Simulation summary

We ran r2SCAN+rVV10 and r2SCAN on I₄Rb₂Zn (space group P2₁/m, No. 11) and found that its strongest infrared line is 175 cm-1, its strongest infrared line's intensity is 71.4 km/mol, its total infrared intensity is 370 km/mol and its highest polar longitudinal frequency is 198 cm-1.

When Ca2ZrTiO6 (space group P21/c) is calculated with DFT (r2SCAN), the strongest infrared line is 184 cm-1, the strongest infrared line's intensity is 2819 km/mol, the total infrared intensity is 15718 km/mol and the highest polar longitudinal frequency is 746 cm-1.

When AgB₂O₆Sr₂ (space group C2/m, No. 12) is calculated with r2SCAN and HSE06, the strongest infrared line is 1146 cm-1, the strongest infrared line's intensity is 4156 km/mol, the total infrared intensity is 8672 km/mol and the highest polar longitudinal frequency is 1415 cm-1.

When EuB3O6 (space group C2/c) is calculated with PBEsol+U, the strongest infrared line is 1401 cm-1, the strongest infrared line's intensity is 2457 km/mol, the total infrared intensity is 10075 km/mol and the highest polar longitudinal frequency is 1547 cm-1.

We ran DFT (r2SCAN) on S₉Sc₄Y₂ (space group P3̄c1, No. 165) and found that its strongest infrared line is 258 cm-1, its strongest infrared line's intensity is 4598 km/mol, its total infrared intensity is 12333 km/mol and its highest polar longitudinal frequency is 392 cm-1.

When AlF₉Y₂ (space group P3̄m1, No. 164) is calculated with DFT (r2SCAN), the strongest infrared line is 578 cm-1, the strongest infrared line's intensity is 1281 km/mol, the total infrared intensity is 4421 km/mol and the highest polar longitudinal frequency is 694 cm-1.

We ran DFT (r2SCAN) on Lu3TaO7 (space group P-1) and found that its strongest infrared line is 267 cm-1, its strongest infrared line's intensity is 1101 km/mol, its total infrared intensity is 11429 km/mol and its highest polar longitudinal frequency is 770 cm-1.

When F₂Fe₂OSe₂Sr₂ (space group I4/mmm, No. 139) is calculated with r2SCAN and HSE06, the strongest infrared line is 416 cm-1, the strongest infrared line's intensity is 1730 km/mol, the total infrared intensity is 4024 km/mol and the highest polar longitudinal frequency is 494 cm-1.

We ran PBEsol+U on MgO₄V₂ (space group I4₁/a, No. 88) and found that its strongest infrared line is 441 cm-1, its strongest infrared line's intensity is 1783 km/mol, its total infrared intensity is 5263 km/mol and its highest polar longitudinal frequency is 696 cm-1.

We ran DFT (r2SCAN) on InS (space group Pnnm, No. 58) and found that its strongest infrared line is 229 cm-1, its strongest infrared line's intensity is 288 km/mol, its total infrared intensity is 805 km/mol and its highest polar longitudinal frequency is 322 cm-1.

We ran DFT (r2SCAN) on BiLuO₆Sr₂ (space group P2₁/c, No. 14) and found that its strongest infrared line is 259 cm-1, its strongest infrared line's intensity is 1043 km/mol, its total infrared intensity is 7590 km/mol and its highest polar longitudinal frequency is 641 cm-1.

When BiSc3S6 (space group P21/m) is calculated with DFT (r2SCAN), the strongest infrared line is 169 cm-1, the strongest infrared line's intensity is 1297 km/mol, the total infrared intensity is 8912 km/mol and the highest polar longitudinal frequency is 385 cm-1.

We ran r2SCAN+U and HSE06 on BaMnO₉Si₃ (space group P6̄c2, No. 188) and found that its strongest infrared line is 927 cm-1, its strongest infrared line's intensity is 4139 km/mol, its total infrared intensity is 13399 km/mol and its highest polar longitudinal frequency is 1114 cm-1.

We ran r2SCAN and HSE06 on AgAuF₇ (space group Pnma, No. 62) and found that its strongest infrared line is 525 cm-1, its strongest infrared line's intensity is 686 km/mol, its total infrared intensity is 1749 km/mol and its highest polar longitudinal frequency is 666 cm-1.

When MgNiO₁₂P₄ (space group C2/c, No. 15) is calculated with r2SCAN+U and HSE06, the strongest infrared line is 1001 cm-1, the strongest infrared line's intensity is 2285 km/mol, the total infrared intensity is 12486 km/mol and the highest polar longitudinal frequency is 1378 cm-1.

When DyKS₂ (space group R3̄m, No. 166) is calculated with r2SCAN+rVV10 and r2SCAN, the strongest infrared line is 185 cm-1, the strongest infrared line's intensity is 1098 km/mol, the total infrared intensity is 1398 km/mol and the highest polar longitudinal frequency is 304 cm-1.

When Nb₃Sb₂Te₅ (space group I4̄3m, No. 217) is calculated with DFT (r2SCAN), the strongest infrared line is 223 cm-1, the strongest infrared line's intensity is 723 km/mol, the total infrared intensity is 1241 km/mol and the highest polar longitudinal frequency is 232 cm-1.

We ran DFT (r2SCAN) on F₄KOV (space group P2₁/c, No. 14) and found that its strongest infrared line is 599 cm-1, its strongest infrared line's intensity is 401 km/mol, its total infrared intensity is 2045 km/mol and its highest polar longitudinal frequency is 1100 cm-1.

When O₄PrTa (space group P2₁/c, No. 14) is calculated with DFT (r2SCAN), the strongest infrared line is 304 cm-1, the strongest infrared line's intensity is 908 km/mol, the total infrared intensity is 8359 km/mol and the highest polar longitudinal frequency is 844 cm-1.

We ran r2SCAN+rVV10 and r2SCAN on CdCN₃H₆I₃ (space group Cc, No. 9) and found that its strongest infrared line is 1682 cm-1, its strongest infrared line's intensity is 878 km/mol, its total infrared intensity is 7545 km/mol and its highest polar longitudinal frequency is 3642 cm-1.

We ran DFT (r2SCAN) on Er2Ti2O7 (space group Fd-3m) and found that its strongest infrared line is 372 cm-1, its strongest infrared line's intensity is 5160 km/mol, its total infrared intensity is 18803 km/mol and its highest polar longitudinal frequency is 731 cm-1.

When Ba2NdNbO6 (space group C2/m) is calculated with DFT (r2SCAN), the strongest infrared line is 470 cm-1, the strongest infrared line's intensity is 1727 km/mol, the total infrared intensity is 13494 km/mol and the highest polar longitudinal frequency is 678 cm-1.

When BaO₃Ti (space group P2₁/m, No. 11) is calculated with DFT (r2SCAN), the strongest infrared line is 397 cm-1, the strongest infrared line's intensity is 1430 km/mol, the total infrared intensity is 4088 km/mol and the highest polar longitudinal frequency is 866 cm-1.

We ran DFT (r2SCAN) on AgGaS₅Zn₃ (space group P1, No. 1) and found that its strongest infrared line is 257 cm-1, its strongest infrared line's intensity is 246 km/mol, its total infrared intensity is 2648 km/mol and its highest polar longitudinal frequency is 383 cm-1.

When GeHfS₃ (space group Pnma, No. 62) is calculated with r2SCAN+rVV10 and r2SCAN, the strongest infrared line is 182 cm-1, the strongest infrared line's intensity is 1030 km/mol, the total infrared intensity is 2134 km/mol and the highest polar longitudinal frequency is 346 cm-1.

We ran DFT (r2SCAN) on 10H-ZnS (space group P63mc) and found that its strongest infrared line is 273 cm-1, its strongest infrared line's intensity is 352 km/mol, its total infrared intensity is 536 km/mol and its highest polar longitudinal frequency is 342 cm-1. Measurements on ZnS (phase not stated) find a zone-centre LO phonon of 351 cm⁻¹ (Raman scattering).

When monoclinic O₄SiSr₂ is calculated with DFT (r2SCAN), the strongest infrared line is 902 cm-1, the strongest infrared line's intensity is 735 km/mol, the total infrared intensity is 4216 km/mol and the highest polar longitudinal frequency is 1025 cm-1.

We ran DFT (r2SCAN) on O₈Sr₂Te₃ (space group C2/c, No. 15) and found that its strongest infrared line is 561 cm-1, its strongest infrared line's intensity is 1142 km/mol, its total infrared intensity is 6828 km/mol and its highest polar longitudinal frequency is 789 cm-1.

When IrP₂ (space group P2₁/c, No. 14) is calculated with DFT (r2SCAN), the strongest infrared line is 317 cm-1, the strongest infrared line's intensity is 550 km/mol, the total infrared intensity is 1491 km/mol and the highest polar longitudinal frequency is 484 cm-1.

When AgGa₅S₈ (space group P4̄2m, No. 111) is calculated with DFT (r2SCAN), the strongest infrared line is 296 cm-1, the strongest infrared line's intensity is 906 km/mol, the total infrared intensity is 4112 km/mol and the highest polar longitudinal frequency is 396 cm-1.

When K2PtBr4 (space group P4/mmm) is calculated with r2SCAN+rVV10 and r2SCAN, the strongest infrared line is 80 cm-1, the strongest infrared line's intensity is 92.0 km/mol, the total infrared intensity is 322 km/mol and the highest polar longitudinal frequency is 233 cm-1.

When F₇InSn (space group P2₁/c, No. 14) is calculated with DFT (r2SCAN), the strongest infrared line is 582 cm-1, the strongest infrared line's intensity is 376 km/mol, the total infrared intensity is 2278 km/mol and the highest polar longitudinal frequency is 668 cm-1.